First-principles data

CuCN (R3m) was studied in HSE06+D3, where its calculated band gap equals 4.2 eV.
Pt3Fe3Sb2As (P-6) (with the lattice vectors of Fe3Ni3Sb2As) was studied in PBEsol+SOC, where its density of states within about 0.2 eV of the Fermi level equals 0.734 states/eV per atom, its largest spin moment on one atom equals 2.289 μB and its largest orbital moment on one atom, in size equals 0.049 μB.